## pseudomorphic Co/Pd(110)
PBEsol results
remark: the same calculation in r2SCAN+rVV10 missed its lab check on wetting; two layers have merged into one denser, buckled layer
layer 3 addition energy per atom, relative to the equilibrium bulk metal: -0.34 eV

## gas-phase reaction VCl4 + HF → VFCl3 + HCl
transition-state theory on ωB97M(2)//PBE0-D3(BJ) results
remark: not checked against measurements; the barrier from the reactants' complex may be much higher
log10 of the rate per molecule in s⁻¹ at a co-reactant partial pressure of 100 Pa and 200 °C: -2.4
log10 of the rate per molecule in s⁻¹ at a co-reactant partial pressure of 100 Pa and 300 °C: -1.4
log10 of the rate per molecule in s⁻¹ at a co-reactant partial pressure of 100 Pa and 400 °C: -0.7